Simulation summary

a single Mn atom adsorbed on monolayer MoTe<sub>2</sub> (adsorption only, no surface reaction) was studied in HSE06+D3(BJ)//r2SCAN+rVV10 (remark: the same calculation in r2SCAN+rVV10 missed its lab check; an atom lies within the surface), where its adatom binding energy E<sub>b</sub>, free-atom reference (positive = bound) equals 1.79 eV. a single Fe adatom on a free monolayer of MoS2, with one top S in 16 missing (adsorption only, no surface reaction) was studied in rev-vdW-DF2 (remark: the same calculation in r2SCAN+rVV10 missed its lab check), where its adatom binding energy E<sub>b</sub>, free-atom reference (positive = bound) equals 3.75 eV. Within rev-vdW-DF2, an isolated Zn adatom on an α-Al<sub>2</sub>O<sub>3</sub>(0001) slab hydroxylated to 15.3 bridging OH per nm² (adsorption only, no surface reaction) (remark: the same calculation in r2SCAN+rVV10 missed its lab check) is found to have an adatom binding energy E<sub>b</sub>, free-atom reference (positive = bound) of 0.18 eV. Sb_1 on Pt(111) (adsorption only, no surface reaction) was studied in DFT-PBEsol (remark: the same calculation in r2SCAN+rVV10 missed its lab check), where its adatom binding energy E<sub>b</sub>, free-atom reference (positive = bound) equals 5.14 eV.